First-principles data

crystal	symmetry	system	method	calculated band gap E_g [eV]	observed
rhombohedral KAgF6 (potassium silver fluoride)	R-3m, no. 166	under 3 GPa	HSE06	3.3	-
Al3Zr	P4/mmm	on the lattice of Mg3Zr	r2SCAN	0.0	unstrained Al3Zr (tetragonal, I4/mmm): band gap = 0 eV (a metal, no gap)
monoclinic Ga2Sb2Te5Se	Cm, no. 8	same cell size and shape as Ga2Al2Te5Se	LDA	0.4	-
trigonal ZnHfN2 (zinc hafnium nitride)	P3m1, no. 156	+4.5% [0001] uniaxial strain, lateral dimensions fixed	GLLB-SC	3.4	-
tetragonal HfNbO4 (hafnium niobium oxide)	I-4m2, no. 119	under 12 GPa	HSE03	0.0	-
orthorhombic Ti3SnO8 (titanium tin oxide)	C222, no. 21	-	GW (G0W0@HSE06)	4.5	-
InGa4Sb5	I-4	-	r²SCAN+rVV10	0.4	-
Mg3ZnO4	P4/mmm	-4.5% uniaxial strain along [100]	PBEsol	2.5	-